Within optB88-vdW, the (100) surface of SrZrO3 in Pnma (5.8 Å film) is found to have an electron affinity of 1.4 eV. Within HSE06@PBE, the wolframite-type zinc tungsten oxide(001) surface (10.0 Å thick film) is found to have an electron affinity of 3.9 eV. the CNa4O6Zr(100) surface in C2 (4.7 Å thick film) was studied in PBE, where its electron affinity equals 1.7 eV. Within PBE0, the ordered Zr0.25Ti0.75O2(010) surface in Cmmm (10.0 Å thick film) is found to have an electron affinity of 4.8 eV. A sheet of Ga2TeSe in P3m1 (2 layers) was studied in PBE+D3(BJ), where its electron affinity equals 3.9 eV. The (11-20) surface of KYS2 in R-3m (4.1 Å film) was studied in HSE06, where its electron affinity equals 2.0 eV. A sheet of ordered Hf0.5Zr0.5S2 in C2/m (thickness of 2 layers) was studied in r²SCAN+D3(BJ), where its electron affinity equals 5.2 eV. A sheet of FeOCl-type hafnium chloronitride (thickness of 2 layers) was studied in PBE0@PBE, where its electron affinity equals 3.2 eV. Within PBEsol, a (11-20) film of AlBN2 (approx. thickness: 8 Å, orientation: {110} (parent cubic basis)) is found to have an electron affinity of 2.6 eV. A sheet of CdI2-type magnesium dibromide (thickness of 2 layers) was studied in PBE+D3, where its electron affinity equals 2.3 eV. Within r²SCAN, the ordered PtSSe0.5Te0.5(010) surface in Cm (3.8 Å thick film) is found to have an electron affinity of 4.3 eV. Within PBE, the GaInS3(10-10) surface in R32 (7.4 Å thick film) is found to have an electron affinity of 4.9 eV. When PbSe (Fm-3m) is measured, the electron affinity is 4.2 eV. Within HSE06@PBE, a sheet of lead(II) selenide in Cmcm (thickness of 2 layers) is found to have an electron affinity of 3.2 eV. the zinc-blende boron monophosphide(110) surface (9.6 Å thick film) was studied in PBE, where its electron affinity equals 4.9 eV. the monoclinic indium digermanate(110) surface (10.6 Å thick film) was studied in PBE, where its electron affinity equals 5.9 eV. Within PBE, the O4SnTi(100) surface in I-4m2 (3.8 Å thick film) is found to have an electron affinity of 4.9 eV.